Calculations on orthorhombic Cd3BeS2Se2 [Cmm2] with PBEsol yield an E_form of -0.63 eV atom⁻¹.
Calculations on hexagonal Zr3Si3Sb8 [P-6] with PET-OMAD-S (machine-learned potential) yield an E_form of 0.03 eV atom⁻¹.
With PET-OMat-S (machine-learned potential), we obtain for MgCd4Te5 [I-4m2] an E_form of -0.55 eV atom⁻¹.
With r2SCAN, we obtain for cubic Na2WO4 [Fd-3m] (remark: doubtful: it includes the strain energy of another functional's geometry) an E_form of -2.34 eV atom⁻¹. In the lab, it shows a formation enthalpy of -1546.8 kJ/mol (cubic, 298 K).